DFT results

Formula; System; Functional; Remark; Result
clean TiN(100); "reaction [C2H3O2]* + Ru(cymene)(chd) → [C2H3O2]Ru(cymene)* + chd (Ru(cymene)(chd) = (1,3-cyclohexadiene)(p-cymene)ruthenium) at a full inhibitor layer of acetic acid (bound by AcOH → C2H3O2* + ½ H2; 5.6 per nm²), less one molecule per cell,, in-plane cell area 1.78 nm²"; r2SCAN+rVV10; "not checked against measurements; a higher saddle may lie on the way; from a constrained structure, not a true saddle"; "transition-state energy (relative to the separated reactants) 2.75 eV; activation barrier (from the adsorbed state) 3.85 eV"
4H-SiC(0001), with one OH on each top Si atom; reaction O-H* + Hf(MeCp)2Me(OMe) → O-Hf(MeCp)2Me* + MeOH (Hf(MeCp)2Me(OMe) = methoxo(methyl)bis(methylcyclopentadienyl)hafnium), 0.98 nm² cell; optB88-vdW//r2SCAN+rVV10; "r2SCAN+rVV10 missed its lab check on barriers; on the hexagonally stacked one of this polytype's two terraces"; "activation barrier (from the adsorbed state) 1.61 eV; transition-state energy (relative to the separated reactants) 0.58 eV"
a-HfO2 with an OH site density of 6.7 sites/nm²; "reaction O-[C3H9Si]* + InCp → O-In* + [C3H9Si]C5H5 (InCp = (cyclopentadienyl)indium) at a full inhibitor layer of (dimethylamino)trimethylsilane (bound by SiMe3(NMe2) + H* → SiC3H9* + C2H7N; 2.5 per nm²), in-plane cell area 1.19 nm²"; ωB97M-V//r2SCAN+rVV10; "not checked against measurements; one patch of a glass that a learned potential made"; "reaction energy (from the separated reactants to the adsorbed products) 0.39 eV; reaction energy (from the separated reactants to the separated products) 0.77 eV"
W (110), bare; "reaction [C4H9S]* + MoO2Br2 → Br* + [C4H9S]MoO2Br at a full inhibitor layer of butanethiol (bound by BuSH → C4H9S* + ½ H2; 6.1 per nm²), in-plane cell area 1.48 nm²"; r2SCAN+rVV10; "not checked against measurements; from a constrained structure, not a true saddle; the top may be a constrained point on the way into the layer"; transition-state energy (relative to the separated reactants) 1.99 eV
amorphous MoO3 with 4.1 OH per nm² (a model of molybdenum's native oxide), carrying the product of Ru(dmbd)(CO)3 → Ru(dmbd)(CO)2* + CO; reaction Ru(dmbd)(CO)2* + H2 → RuH(CO)2(dmbd·H)*, 1.46 nm² cell; HSE06-D3(BJ)//r2SCAN+rVV10; "not checked against measurements; one patch of a glass that a learned potential made; the precursor's own reaction is doubtful"; reaction energy (from the separated reactants to the adsorbed products) -0.22 eV
β-Si3N4(0001) with Cl and NH coverages of 6.0 and 6.0 nm⁻²; reaction MoF6 → MoF5(Cl)* + F* (in which the surface's Si-Cl bond parts, with what it took from the surface in brackets), 1.50 nm² supercell, gas pressure 10 Pa; transition-state theory on rev-vdW-DF2//r2SCAN+rVV10; "this method missed its lab check on sticking probabilities; a product has no bond to the surface, and might desorb"; log10 of the reverse rate constant in s⁻¹ (250 °C) -9.7
hydroxylated monoclinic ZrO2(-111), with 4.5 bridging OH per nm², carrying the product of O-H* + MoO2(acac)2 → O-MoO2(acac)* + Hacac; reaction MoO2(acac)* + H2 → MoHO2* + Hacac, 1.33 nm² supercell, gas pressure 10 Pa; transition-state theory on r2SCAN+rVV10; not checked against measurements; "Arrhenius activation energy of the reaction from the adsorbed state (250 °C) 1.48 eV; log10 of the prefactor of the reaction from the adsorbed state in s⁻¹ (250 °C) 11.5; log10 of the rate constant of the reaction from the adsorbed state in s⁻¹ (250 °C) -2.8; log10 of the reverse rate constant in s⁻¹ (250 °C) 8.4; Arrhenius activation energy of desorption of the gaseous product (250 °C) 0.73 eV; log10 of the prefactor of desorption of the gaseous product in s⁻¹ (250 °C) 17.8"
a-SiO2 with an OH site density of 4.1 sites/nm²; "reaction C8H18O3P* + H2 → OctPO3H2 + H* at a full inhibitor layer of octylphosphonic acid (bound by OctPO3H2 + OH* → PC8H18O3* + H2O; 4.1 per nm²), in-plane cell area 1.45 nm²"; r2SCAN+rVV10; "this method missed its lab check on layers' densities and losses; one patch of a glass that a learned potential made; the reference surface relaxed to a lower form; the slab has a lower form"; "activation barrier (from the adsorbed state) 1.63 eV; transition-state energy (relative to the separated reactants) 1.59 eV; reaction energy (from the separated reactants to the adsorbed products) 0.97 eV; reaction energy (from the separated reactants to the separated products) 2.35 eV; desorption energy of the gaseous product 1.38 eV"
hydroxylated wurtzite ZnO(0001), with 5.6 bridging OH per nm²; "reaction Ru(EtCp)2 → Ru(EtCp)* + EtCp* (Ru(EtCp)2 = bis(ethylcyclopentadienyl)ruthenium) at a full inhibitor layer of (dimethylamino)trimethylsilane (bound by SiMe3(NMe2) + H* → SiC3H9* + C2H7N; 2.8 per nm²), 1.44 nm² cell, gas at 10 Pa"; transition-state theory on r2SCAN+rVV10; "not checked against measurements; from a constrained structure, not a true saddle; other bonds change too; the final products' energy is unknown; the polar slab has an unscreened field; with estimated vibrations"; "log10 of the net rate per site in s⁻¹, ignoring competing reactions (150 °C) -62.2; log10 of the net rate per site in s⁻¹, ignoring competing reactions (250 °C) -50.5; log10 of the net rate per site in s⁻¹, ignoring competing reactions (350 °C) -42.5"
disordered RuO2 layer on Ru(0001), with 3.8 OH per nm² (a model of ruthenium's native oxide); "reaction [C6H6N]* + MoCl5 → Cl* + [C6H6N]MoCl4 at a full inhibitor layer of aniline (bound by aniline + OH* → C6H6N* + H2O; 3.8 per nm²), 1.57 nm² cell, gas at 10 Pa"; transition-state theory on rev-vdW-DF2//r2SCAN+rVV10; "not checked against measurements; a structure isn't fully relaxed; from a constrained structure, not a true saddle; its electronic state is in doubt; one patch of a glass that a learned potential made; the adsorbed precursor is ionized, so this holds only at about one per cell; with estimated vibrations"; "log10 of the net rate per site in s⁻¹, ignoring competing reactions (250 °C) -5.8; log10 of the net rate per site in s⁻¹, ignoring competing reactions (400 °C) -4.9; log10 of the net rate per site in s⁻¹, ignoring competing reactions (550 °C) -4.4"
Ru (0001), bare; "reaction [C11H26NSi]* + Hf(NMe2)4 → NMe2* + [C11H26NSi]Hf(NMe2)3* (Hf(NMe2)4 = tetrakis(dimethylamido)hafnium) at a full inhibitor layer of (dimethylamino)dimethyl(octyl)silane (bound by SiMe2(nOct)(NMe2) → SiC12H28N* + ½ H2; 1.9 per nm²), less one molecule per cell,, 1.57 nm² supercell, gas pressure 10 Pa"; transition-state theory on optB88-vdW//r2SCAN+rVV10; "not checked against measurements; from a constrained structure, not a true saddle; the reference layer relaxed to a lower form; with estimated vibrations"; log10 of the rate constant of the reaction from the adsorbed state in s⁻¹ (250 °C) -16.4
bare Cu(111); "HfCl4 adsorbed on a full inhibitor layer of benzoic acid (bound by PhCOOH → C7H5O2* + ½ H2; 5.4 per nm²), less one molecule per cell,, 1.48 nm² cell"; rev-vdW-DF2//r2SCAN+rVV10; not checked against measurements; molecular adsorption energy (negative if bound) -0.31 eV
wurtzite CoO(0001) with 5.7 bridging OH per nm² (a model of cobalt's native oxide), carrying the product of O-H* + Mo(NtBu)2(NMe2)2 → O-Mo(NtBu)2(NMe2)* + HNMe2; reaction Mo(NtBu)2(NMe2)* + H2 → MoH(NtBu)2* + HNMe2, 1.40 nm² supercell, gas pressure 10 Pa; transition-state theory on rev-vdW-DF2//r2SCAN+rVV10; "not checked against measurements; the reference surface relaxed to a lower form; this method nearly closes the oxide's gap; with estimated vibrations"; "log10 of the net rate per site in s⁻¹, ignoring competing reactions (150 °C) -12.2; log10 of the net rate per site in s⁻¹, ignoring competing reactions (250 °C) -9.3; log10 of the net rate per site in s⁻¹, ignoring competing reactions (350 °C) -7.4; log10 of the net rate per site in s⁻¹, ignoring competing reactions (450 °C) -6.0"
a-WO3 (4.1 OH nm⁻²), modelling the native oxide of tungsten, bearing the surface product of O-H* + MoOCl4 → O-MoOCl3* + HCl; reaction MoOCl3* + H2 → MoHOCl2* + HCl, in-plane cell area 1.46 nm²; r2SCAN+rVV10; "one patch of a glass that a learned potential made; the precursor's own reaction is doubtful; the reference surface relaxed to a lower form"; length of the new Mo-H bond in the product 1.66 Å
amorphous Ta2O5 with 4.7 OH per nm² after RuCpEt(CO)2 chemisorption by O-H* + RuCpEt(CO)2 → O-Ru(C5H5)(CO)2* + C2H6; reaction Ru(C5H5)(CO)2* + H2 → RuH(C5H5)(CO)2* + H* (with that H on an atom that held the fragment, and then RuC7H6O2 leaves to the gas), 1.27 nm² supercell, gas pressure 10 Pa; transition-state theory on rev-vdW-DF2//r2SCAN+rVV10; "not checked against measurements; an upper limit; one patch of a glass that a learned potential made; the slab has a lower form"; "log10 of the net rate per site in s⁻¹, ignoring competing reactions (150 °C) -11.5; log10 of the net rate per site in s⁻¹, ignoring competing reactions (250 °C) -8.6; log10 of the net rate per site in s⁻¹, ignoring competing reactions (350 °C) -6.7; log10 of the net rate per site in s⁻¹, ignoring competing reactions (450 °C) -5.2"
Mo (110), bare; "reaction Mo(CO)6 → Mo(CO)5* + CO* at a full inhibitor layer of acetic acid (bound by AcOH → C2H3O* + O* + ½ H2; 3.9 per nm²), in-plane cell area 1.54 nm²"; rev-vdW-DF2//r2SCAN+rVV10; "not checked against measurements; from a constrained structure, not a true saddle; other bonds change too"; "transition-state energy (relative to the separated reactants) 0.89 eV; activation barrier (from the adsorbed state) 1.34 eV; shift of the transition-state energy by the inhibitor (inhibited less uninhibited surface, each at its best site) 5.51 eV"
a-Al2O3 (7.2 OH/nm²) bearing O-Co(CO)2* formed by O-H* + CpCo(CO)2 → O-Co(CO)2* + CpH; reaction Co(CO)2* + H2 → Co(CO)(H2)* + CO (with the co-reactant's H-H bond parted), in-plane cell area 1.11 nm²; r2SCAN+rVV10; "one patch of a glass that a learned potential made; the saddle covers only an earlier part of the step; the slab has a lower form"; "Co-H distance at the transition state (a bond that the reaction forms) 1.47 Å; Co-C distance at the transition state (a bond that the reaction breaks) 1.80 Å; lower bound on the transition state's imaginary frequency 578 cm-1; zero-point correction to the transition-state energy (relative to the separated reactants) 0.10 eV"
amorphous TiO2 with 4.1 OH per nm²; "reaction [C5H7O2]* + TiCl4 → Cl* + [C5H7O2]TiCl3* at a full inhibitor layer of acetylacetone (enol) (bound by Hacac + OH* → C5H7O2* + H2O; 2.0 per nm²), less one molecule per cell,, 1.46 nm² cell"; ωB97M-V//r2SCAN+rVV10; "not checked against measurements; from a constrained structure, not a true saddle; one patch of a glass that a learned potential made"; "transition-state energy (relative to the separated reactants) -0.36 eV; activation barrier (from the adsorbed state) 0.63 eV"
Pt (111), bare; "H2 adsorbed on a full inhibitor layer of 3-hexyne (bound by hexyne → C6H9* + ½ H2; 3.0 per nm²), in-plane cell area 1.67 nm²"; r2SCAN+rVV10; this method missed its lab check on layers' densities and losses; molecular adsorption energy (negative if bound) -0.07 eV
Si0.5Ge0.5(100), with OH on each dimer's Si and H on its Ge, on alternate sides of the row; reaction O-H* + MoF6 → O-MoF5* + HF, 1.22 nm² cell; rev-vdW-DF2//r2SCAN+rVV10; "not checked against measurements; one random arrangement of the alloy"; "reaction energy (from the separated reactants to the adsorbed products) -1.20 eV; reaction energy (from the separated reactants to the separated products) -0.88 eV; desorption energy of the gaseous product 0.32 eV"
Si(100)-(2×1) with one Si–NH2 and one Si–H per dimer and all Si–NH2 sites along the same edge of the row; "tricarbonyl(trimethylenemethane)ruthenium adsorbed on a full inhibitor layer of butanethiol (bound by BuSH + NH2* → C4H9S* + NH3; 3.4 per nm²), 1.18 nm² supercell, gas pressure 10 Pa"; transition-state theory on rev-vdW-DF2//r2SCAN+rVV10; "not checked against measurements; with estimated vibrations"; log10 of the equilibrium fractional coverage by the intact molecule, ignoring reactions (250 °C) -10.5
clean NiSi(010) (Pnma setting, b the shortest axis); "reaction MoCl5 → MoCl4* + Cl* at a full inhibitor layer of butanethiol (bound by BuSH → C4H9S* + H*; 4.4 per nm²), 1.13 nm² supercell, gas pressure 10 Pa"; transition-state theory on rev-vdW-DF2//r2SCAN+rVV10; "not checked against measurements; each molecule is taken to wait as the bound ion; the adsorbed precursor is ionized, so this holds only at about one per cell; the slab has a lower form; with estimated vibrations"; log10 of the rate constant of the reaction from the adsorbed state in s⁻¹ (400 °C) -0.3